Simulation summary

| formula | symmetry | system | theory | remark | result |
|---|---|---|---|---|---|
| Mn₂CaP₂ | No. 139 | spin-unpolarized | r2SCAN meta-GGA | - | density of electronic states g(E) within roughly 0.4 eV on either side of the Fermi level 0.940 states/eV per atom |
| Mg4Rh2PtAu | R-3m | -0.5% biaxial strain in the (0001) plane | DFT (PBEsol) | - | density of electronic states g(E) within roughly 0.2 eV on either side of the Fermi level 0.174 states/eV per atom; elastic strain energy 0.697 meV atom⁻¹; avg. in-plane stress (+ = tension) -1.406 GPa |
| ordered In₀.₇₅Ga₀.₂₅P | No. 38 | biaxially strained by +0.75% in the (001) plane | DFT (PBEsol) | - | average volume per atom 24.2 Å^3/atom |
| PbTi₅Si₂ | No. 140 | - | r2SCAN meta-GGA | - | ΔEf -0.55 eV/atom |
| UCuGe | P-6m2 | - | DFT (PBEsol) | - | lattice constant a 4.087 angstrom; c-axis lattice parameter 3.788 angstrom; ρ 11.34 g cm⁻³; nearest-neighbor distance averaged over all atoms 2.582 angstrom |
| Al₂Ba₂O₅ | No. 123 | - | DFT (PBEsol) | without LO-TO splitting | highest-frequency Γ mode without LO–TO splitting 799 1/cm |
| Ga₂ZnCu | No. 63 | - | HSE12+SOC | - | density of electronic states g(E) within roughly 0.2 eV on either side of the Fermi level 0.239 states/eV per atom |
| Pt₄Mg₂B | No. 65 | under biaxial strain of -3% in the (001) plane, other dimensions fixed | r²SCAN+SOC | - | calculated band-gap energy 0.00 eV |
| ordered Ga₀.₂₅Al₀.₇₅N | No. 160 | - | DFT (PBEsol) | - | elastic stiffness c33 428.5 GPa; elastic stiffness c44 99.08 GPa; Voigt-Reuss-Hill Poisson ratio ν_VRH 0.257; calculated Vickers hardness (empirical relation) 17.43 GPa; polycrystalline longitudinal sound velocity 9.381 km/s; aggregate shear-wave velocity VS 5.366 km/s |
| GaPt₂PdSc₄ | No. 166 | under uniaxial strain of +1.5% in the [0001] direction | DFT (PBEsol) | - | density of electronic states g(E) within roughly 0.2 eV on either side of the Fermi level 0.612 states/eV per atom; elastic strain energy 1.772 meV atom⁻¹; uniaxial tensile stress (negative in compression) 2.164 GPa |
| MoAu5 | P-62m | +1% biaxial strain in the (0001) plane | EAM (force field) | - | elastic strain energy 2.152 meV atom⁻¹; avg. in-plane stress (+ = tension) 1.957 GPa |
| Al₇Cd₂Y₃ | No. 166 | - | PET-MAD-S 1.6 (machine-learned potential) | - | average volume per atom 20.3 Å^3/atom |
| YbTlS₂ | No. 194 | - | DFT (PBEsol) | without LO-TO splitting | highest-frequency Γ mode without LO–TO splitting 286 1/cm |
| Zr3Co2Cu | P4/mmm | +0.5% biaxial strain in the (001) plane | MACE-MPA-0 (machine-learned potential) | - | average volume per atom 16.8 Å^3/atom |
| SbIn₃Te₆ | No. 11 | - | vdW-DF-cx | - | electron effective mass 0.26 m0 |
| CaEu2Al6Ge6 | P-31m | -3% biaxial strain in the (0001) plane | DFT (PBEsol) | - | strain component in the direction normal to (0001) 2.157 % |